alpha-quartz SiO2, As-F pair (As_{Si}–F_{O}), charge -1, spin 1/2, about C1 symmetry | PBEsol on HSE06 geometries (remark: this charge is never the stable one) | net spin on all the As atoms 0.65 electrons | net spin on all the F atoms 0.03 electrons | net spin on all the O atoms 0.30 electrons | net spin on all the Si atoms 0.02 electrons
cubic GaAs, Ga-on-As antisite, charge +1, spin 3/2, about Td symmetry | DD-PBE0 on HSE06 geometries (remark: the ground state is unsure) | net spin on all the As atoms 1.20 electrons | net spin on all the Ga atoms 1.80 electrons
monoclinic HfO2, As substitutional on Hf, charge -2, spin 1/2, about C1 symmetry | HSE06 hybrid DFT (remark: this charge is never the stable one) | net spin on all the As atoms 0.62 electrons | net spin on all the Hf atoms 0.05 electrons | net spin on all the O atoms 0.33 electrons
4H-SiC, As-C pair (As_{Si}–C_{i}), 4H polytype, charge 0, spin 1/2, on the hexagonal site of Si, about Cs symmetry | HSE06 hybrid DFT | net spin on all the As atoms 0.02 electrons | net spin on all the C atoms 0.83 electrons | net spin on all the Si atoms 0.16 electrons